Calculated properties

Compound, Space group, Case, Functional, Remark, Substitution energy E_sub [eV]
Hf1 Ni2 Si2, I4/mmm, "Au on the Hf site (Au_Hf), 1 out of 5", HSE06, -, 4.02
Cd2 Mg1 O4 Zn1, Cm, "In on the Mg site (In_Mg) (site 1 of 2), 1 out of 4", PBEsol, doubtful: it relaxed to a cell whose proportions differ from the given one's by over 8%, 2.33
Al1 As1 In4 Sb4, P1, "Ga on the In site (Ga_In) (site 4 of 4), 1 out of 12", SevenNet-l3i5 (machine-learned potential), -, -0.10
spinel FeV2O4, -, "Cd on the vanadium site (Cd_V), 1 out of 8", BEEF-vdW, doubtful: it includes the strain energy of another functional's geometry, 2.74
BaZrAs2O8, C2/m, "Sn substituting for As, 1 in 8", r2SCAN, doubtful: two programs disagree under PBEsol, 2.55
Al4 Np1, C2/c, "Zn on the Al site (Zn_Al) (12-fold site), 1 out of 24", LDA, not the ground state; doubtful: it includes the strain energy of another functional's geometry, 0.48
4Hb-TaSe2, P63/mmc, "Ru substituting for Ta (site 2 of 2), 1 in 12", optB88-vdW, doubtful: it includes the strain energy of another functional's geometry, 0.92
monoclinic Lu2O3, C2/m, "P on the O site (P_O) (site 2 of 5), 1 out of 18", r2SCAN+D3(BJ), doubtful: it includes the strain energy of another functional's geometry, 7.86